tetrataenite (FeNi) | phonons alone in PBEsol, with the spins held in order, at 300 K | phonon-limited mean free path of electrons at 300 K 47.9 nm | phonon-limited resistivity at 300 K 2.68 μΩ cm; vs experiment: FeNi (Fm-3m): resistivity 45 μΩ cm (nominal composition, typical value)